Computed values

When Tl₁₁K₈ (R3̄c, rhombohedral) is calculated with r²SCAN, the number of electrons in occupied 3p states per K atom is 6.0, the K 3p-band center vs. EF (occupied states) is -15.98 eV, the number of electrons in occupied 6s states per Tl atom is 1.5, the Tl 6s-band center vs. EF (occupied states) is -6.21 eV, the number of electrons in occupied 6p states per Tl atom is 2.0 and the Tl 6p-band center vs. EF (occupied states) is -2.24 eV.
We ran r²SCAN+rVV10 on CuC₂NH₂Br (P1̄, triclinic) and found that its number of electrons in occupied 3d states per Cu atom is 9.8, its occupied Cu 3d band center relative to the valence band maximum is -1.22 eV, its number of electrons in occupied 2p states per C atom is 2.4, its occupied C 2p band center relative to the valence band maximum is -6.61 eV, its number of electrons in occupied 2p states per N atom is 3.2 and its occupied N 2p band center relative to the valence band maximum is -6.17 eV.